Computed values

TASK gives the Ga_As defect near the Al2O3/In0.5Ga0.5As(001) interface with cation termination (0.7 Å in from the Al2O3-covered, cation-terminated bottom (001) surface of In0.5Ga0.5As, interface 2, site coordinated to 2 Ga and 2 In) (remark: one site in one model; a metastable level in HSE06; includes a wider rearrangement of the stack; the defect moves or rebonds away from this site; not converged with the cell's size; the same calculation in HSE06 missed its lab check) a thermodynamic charge-state transition energy (+2/+1) from the valence band top of In0.5Ga0.5As of 0.46 eV and a thermodynamic charge-state transition energy (+1/0) from the valence band top of In0.5Ga0.5As of 0.09 eV.
HISS predicts that an As vacancy with added F near the interface of pseudomorphic In0.5Ga0.5As on InP(001) (0.8 Å into the In0.5Ga0.5As from interface 1) (remark: one site in one model; a metastable level in HSE06; the same calculation in HSE06 missed its lab check) has a thermodynamic charge-state transition energy (+2/+1) from the valence band top of In0.5Ga0.5As of 0.79 eV.